| Formula | Case | Theory | G0W0 electron density-of-states effective mass [m0] |
|---|---|---|---|
| 1T-SnS2 | start: r²SCAN, carriers: electrons | G0W0 from r2SCAN, with spin-orbit coupling where it matters, at 300 K | 1.73 |